1. La2MgSi2 (Immm, No. 71): r²SCAN magnetization M 0.28 Bohr magnetons per atom
2. Li8ZnBe7O12 (P1, No. 1): r²SCAN magnetization M 0.00 Bohr magnetons per atom
3. CoNi2Se (P4/nmm, No. 129): r²SCAN (remark: the magnetic order is undecided) magnetization M 0.78 Bohr magnetons per atom
4. MgRuN2 (I-42d, No. 122): HSE magnetization M 0.00 Bohr magnetons per atom